Ba2SeBr2 (R-3m) / r2SCAN+rVV10 / electron density-of-states effective mass: 1.8 m0 / effective density of states in the conduction band at 300 K: 5.8e+19 per cm³ / E_CB2 − E_CB1: 1.60 eV / effective hole mass: 3.7 m0 / density of states effective mass of holes: 5.8 m0 / 300 K effective density of valence-band states NV: 3.5e+20 per cm³
NiFe2 (No. 164) / DFT (r2SCAN) / bare conduction-electron plasma energy Ep: 6.80 eV / minimum unscreened ħω_p over polarizations: 6.31 eV / ħω of the lowest plasmon: 11.57 eV / localized surface plasmon resonance quality factor −ε1/ε2 at 633 nm: 0.35 / fraction of incident sunlight absorbed by an opaque specimen: 34 % / fraction of daylight transmitted by a 10-nm-thick film: 22 %
Fe3Li3O8 (No. 12) / r2SCAN+U shifted to the HSE06 gap / n (λ = 589 nm, E nearly ⊥ ab): 2.67 / n (λ = 589 nm, E at 4° to a): 3.39 / refractive index n along [010] at λ = 589 nm: 3.44
CuIrMg2 (No. 123) / DFT (r2SCAN) / n(Ir 5d) per atom summed over filled states: 8.6 / normalized first moment of the occupied Ir 5d projected density of states about EF: -2.30 eV / n(Cu 3d) per atom summed over filled states: 9.8 / normalized first moment of the occupied Cu 3d projected density of states about EF: -3.17 eV
In6PdCa (No. 123) / DFT (r2SCAN) / average Bader charge of Ca: 1.41 e / average Bader charge of Pd: -0.89 e / average Bader charge of In: -0.09 e
CsLiNpO3 (Cmcm) / r2SCAN+U / E above hull: 0.0 meV atom⁻¹ / ρ: 6.71 g/cm³
Pt4MgBa2Sb3 (No. 115) / DFT (r2SCAN) / minimum Mg–Pt interatomic distance: 2.70 Å / minimum Pt–Sb interatomic distance: 2.70 Å / minimum Ba–Pt interatomic distance: 3.53 Å
P2SeO7 (Pa-3) / DFT (r2SCAN) / energy separation between the two highest valence bands: 0.00 eV